Calculations on VPtS3Te [P3m1] (on the lattice of SnPtS3Te) with LDA yield a magnetic moment of 0.20 Bohr magnetons per atom.
Calculations on SmRh3C [Pm-3m, no. 221] with WC yield a magnetic moment of 1.04 Bohr magnetons per atom.
With PBEsol, we obtain for TiCr5Se6 [P-31m, no. 162] (remark: doubtful) a magnetic moment of 1.33 Bohr magnetons per atom.
With HSE06, we obtain for MnIn [P4/mmm, no. 123] a magnetic moment of 2.15 Bohr magnetons per atom.
With r²SCAN+rVV10, we obtain for Fe2Co [I4/mmm] a magnetic moment of 2.47 Bohr magnetons per atom.
Calculations on MnRuBi4 [P2/m, no. 10] with PBEsol (remark: not the ground state) yield a magnetic moment of 0.38 Bohr magnetons per atom.
Calculations on TiFeNiAl [F-43m] (+4.5% biaxial strain in the (001) plane) with LAK yield a magnetic moment of 0.25 Bohr magnetons per atom.
With optPBE-vdW, we obtain for PrAuPb [P63mc] a magnetic moment of 0.73 Bohr magnetons per atom.
With HSE06, we obtain for Ba2RuAlO6 [Fm-3m, no. 225] (+4.5% shear deformation between [110] and [001]) (remark: not the ground state) a magnetic moment of 0.30 Bohr magnetons per atom.
Calculations on NbNi3 [Pm-3m] with SCAN yield a magnetic moment of 0.23 Bohr magnetons per atom.
With r2SCAN, we obtain for VCrPt4 [Pmmm, no. 47] (remark: doubtful) a magnetic moment of 0.23 Bohr magnetons per atom.
With MS1, we obtain for hexagonal Co3N (ε_biax = -2.25% in the (11-20) plane) a magnetic moment of 0.77 Bohr magnetons per atom.
Calculations on Mn2As [P4/nmm, no. 129] (ε_[100] = +1%, uniaxial) with HSE06 yield a magnetic moment of 2.95 Bohr magnetons per atom.
Calculations on PbFe2S4 [I4/m, no. 87] with HSE06 yield a magnetic moment of 0.00 Bohr magnetons per atom.
With LDA, we obtain for Rb2VCl3F [Immm, no. 71] (ε_[001] = +1.6%, uniaxial) (remark: not the ground state) a magnetic moment of 0.43 Bohr magnetons per atom.
Calculations on MnFePt2Ni4 [C222, no. 21] with PBEsol yield a magnetic moment of 1.08 Bohr magnetons per atom.
Calculations on ω-Fe [P6/mmm, no. 191] with PBEsol (remark: doubtful) yield a magnetic moment of 0.49 Bohr magnetons per atom. As measured, Fe (bcc, Im-3m) has a saturation moment per atom of 2.2 μB (0 K).
Calculations on MoCo2 [Immm] with BLYP yield a magnetic moment of 0.34 Bohr magnetons per atom.
With r2SCAN, we obtain for NbMnPt2 [I4/mmm, no. 139] (remark: not the ground state) a magnetic moment of 0.78 Bohr magnetons per atom.
Calculations on LiOsF6 [R-3, no. 148] with r²SCAN+SOC yield a magnetic moment of 0.36 Bohr magnetons per atom.
Calculations on Dy2ScInO [P4/mmm, no. 123] with HSE06 yield a magnetic moment of 2.19 Bohr magnetons per atom.
With r2SCAN, we obtain for Fe2Ga [I4/mcm, no. 140] a magnetic moment of 1.71 Bohr magnetons per atom.
With LDA, we obtain for Ta5Co [P2/m, no. 10] a magnetic moment of 0.08 Bohr magnetons per atom.
Calculations on MnCuGa [P63/mmc] with LDA yield a magnetic moment of 0.87 Bohr magnetons per atom.
With HISS, we obtain for MnOs2Al3 [Cmmm, no. 65] (with the lattice vectors of MnFe2Al3) a magnetic moment of 0.00 Bohr magnetons per atom.
Calculations on Co2PdPt5 [I4/mmm] (+2.4% uniaxial strain along [001]) with HISS yield a magnetic moment of 0.91 Bohr magnetons per atom.
Calculations on CaMnS2O8 [C2/m, no. 12] with AM05+U+SOC yield a magnetic moment of 0.42 Bohr magnetons per atom.
With vdW-DF2, we obtain for NiWO4 [P2/c, no. 13] (remark: not the ground state) a magnetic moment of 0.33 Bohr magnetons per atom.
Calculations on TiAu2Zn [P4/mmm, no. 123] (with the lattice vectors of ScAu2Zn) with LDA+SOC yield a magnetic moment of 0.17 Bohr magnetons per atom.
Calculations on CaNi3Zn2 [P6/mmm, no. 191] (with the lattice vectors of CaNi3Al2) with revTPSS yield a magnetic moment of 0.00 Bohr magnetons per atom.
Calculations on CrLi8 [I4/mmm, no. 139] with PBEsol yield a magnetic moment of 0.54 Bohr magnetons per atom.
Calculations on AgCuF6 [P312, no. 149] (+2.4% shear deformation between [11-20] and [1-100]) with WC yield a magnetic moment of 0.00 Bohr magnetons per atom.